When pseudobrookite cobalt dititanate (u: 11.0, double counting: following, bands: r2scan, kelvin: 600, wavelength: 633) is calculated with r2SCAN+DMFT at 600 K with U = 11 eV and no U on the anions, paramagnetic, at long wavelengths, the DMFT refractive index n in the long-wavelength limit is 2.24.